Computed values

1. La2In3AgS8 (No. 44): revTPSS (remark: doubtful: it includes the strain energy of another functional's geometry) energy relative to the composition-weighted average of La5AgS8 and In5AgS8 in their F-43m forms 61.80 meV/atom